Calculated properties

r2SCAN predicts that Ca2Zn15In2 (R-3m, #166) has an optical absorption per unit volume of a small spherical particle in water between 400 and 700 nm of 7.8 μm²/μm³ and an optical absorption per unit volume of a small spherical particle in water between 700 and 1350 nm of 3.0 μm²/μm³. r2SCAN predicts that IrInSn3 (Pmma, #51) has an optical absorption per unit volume of a small spherical particle in water between 400 and 700 nm of 14 μm²/μm³ and an optical absorption per unit volume of a small spherical particle in water between 700 and 1350 nm of 6.0 μm²/μm³.